Crystal, Case, Theory, Remark, Oxygen-17 quadrupolar coupling C_Q [MHz]
InGaZnO4 with an amorphous structure, "O atom (bonded to 1 In, 2 Ga and 1 Zn; 3.47 Å from the defect) at interstitial H (charge -1; as a hydroxyl; nearest metals Ga at 2.5 Å, Ga at 2.5 Å, Zn at 2.6 Å, Zn at 3.0 Å and In at 3.3 Å)", HSE06 on r2SCAN geometries, "such values missed their lab check; a learned potential made the glass; it may ionize in a larger cell; metals trap two of the electrons, and in HSE06 such forms are almost never as stable as charge +1; includes a lasting rearrangement of the glass", 3.00